* nickeline (nickel arsenide), (0001) biaxial strain, ε = +1%: PBEsol lattice strain perpendicular to the (0001) planes -0.903 %
* hexagonal tungsten carbide (P6̄m2), (0001) biaxial strain, ε = +1%: PBEsol lattice strain perpendicular to the (0001) planes -0.355 %
* wurtzite cadmium sulfide, (0001) biaxial strain, ε = +0.5%: PBEsol lattice strain perpendicular to the (0001) planes -0.475 %
* rhombohedral KYS₂ (R3̄m), (0001) biaxial strain, ε = -0.75%: PBEsol lattice strain perpendicular to the (0001) planes 0.502 %
* trigonal silicon carbide (P3m1), (0001) biaxial strain, ε = -0.75%: PBEsol lattice strain perpendicular to the (0001) planes 0.170 %
* rhombohedral NaNCO (R3m), (0001) biaxial strain, ε = +1%: r2SCAN lattice strain perpendicular to the (0001) planes -0.475 %
* 2H graphite (carbon), (0001) biaxial strain, ε = -1%: rev-vdW-DF2 lattice strain perpendicular to the (0001) planes -0.199 %
* BeZnSeTe (P3m1), -1.5% biaxial strain in the (0001) plane: PBEsol lattice strain perpendicular to the (0001) planes 0.680 %
* rhombohedral BaHgO₂ (R3̄m), (0001) biaxial strain, ε = -1.5%: r2SCAN lattice strain perpendicular to the (0001) planes 0.972 %
* rhombohedral K₄ZnAs₂ (R3̄m), (0001) biaxial strain, ε = +1%: PBEsol lattice strain perpendicular to the (0001) planes -0.345 %
* trigonal ordered Ga₀.₅Al₀.₅N (P3m1), (0001) biaxial strain, ε = -2.4%: PBEsol lattice strain perpendicular to the (0001) planes 1.218 %
* alpha-magnesium, (0001) biaxial strain, ε = +1.5%: PBEsol lattice strain perpendicular to the (0001) planes -0.673 %